DFT results

* Zr2PdZn2 [P4/mbm, No. 127], neutral H interstitial, 30-atom cell, chemical potentials of the pure elements: HSE06 (remark: doubtful: it includes the strain energy of another functional's geometry) defect formation energy -0.63 eV
* CdAl4SbAs2PSe [Pm, No. 6]: DD-r2SCANH computed E_gap 1.71 eV
* Fe9PtPd2 [P-3m1], (0001) surface, 6.4 Å film: EAM (force field) surface energy per unit area 1.43 J/m2
* Rb3TcO4 [I-42m, No. 121]: PBEsol average electron effective mass 1.47 m₀